bixbyite In2O3 [Ia-3], C on O's site, charge -1, 1 unpaired electron / HSE / d$_{NN}$(C–In) 2.12 Å / C–In stretching force constant for the nearest In atom 11.3 eV/Å² / distance between C and its 2nd closest neighboring In atom 2.16 Å / radial C–In force constant k$_{r}$ (2nd closest neighbouring In atom) 9.7 eV/Å² / 3rd shortest C–In interatomic distance 2.16 Å / C–In stretching force constant for the 3rd nearest In atom 9.0 eV/Å²